## polar orthorhombic Hf0.5Zr0.5O2 (space group 29) with cation-site La at 6.25% and compensating O vacancies on 1.56% of the O sublattice, (111) epitaxial film, +3% biaxial strain, alloy modeled by one Hf15Zr15La2O63 SQS
r2SCAN+rVV10 results
cell volume divided by the number of cation sites: 35.27 Å^3
avg. polar displacement of anions vs. ideal fluorite lattice sites: 0.233 Å
σ_in-plane, mean (+ tensile, − compressive): 7.8 GPa